Computed values

Within HSE12s+SOC, a (110) slab of BiCsN in C2/m (9.2 Å thin film) (remark: doubtful: it includes the strain energy of another functional's geometry) is found to have a surface energy of 0.1 J/m^2. A (11-20) slab of NiFe₂Mn in R-3m (3.6 Å thin film) was studied in GGA-PBEsol (remark: doubtful), where its ⟨d_NN⟩ equals 2.395 angstrom, its geometric slab thickness excluding atomic radii equals 2.712 angstrom and its closest atom–atom distance equals 2.326 angstrom.